| formula | space group | functional | absorptive part of the interband relative permittivity at 0.5 eV | absorptive part of the interband relative permittivity at 0.75 eV | absorptive part of the interband relative permittivity at 1 eV | absorptive part of the interband relative permittivity at 1.25 eV | absorptive part of the interband relative permittivity at 1.5 eV | absorptive part of the interband relative permittivity at 2 eV |
|---|---|---|---|---|---|---|---|---|
| Nb5 Sb4 | #87 | DFT (r2SCAN) | 50 | 39 | 36 | 30 | 25 | 18 |
| Au8 Mg2 Sb1 | #12 | DFT (r2SCAN) | 105 | 83 | 63 | 38 | 32 | 19 |